compound  symmetry  case  functional  remark  E_form [eV]
Pd2AgS3  P-3m1  neutral Pd vacancy (6-fold site), 36-atom cell, from the pure elements  r²SCAN+rVV10  doubtful: it includes the strain energy of another functional's geometry  3.24